Simulation summary

BaTl4 (C2/m), crystal structure from r²SCAN, cell edges b, c, a in order of increasing length by DFT-r2SCAN → product ρλ of resistivity and mean free path (constant mean free path, from the conductivity's mean over directions) 27.4 ×10⁻¹⁶ Ω m²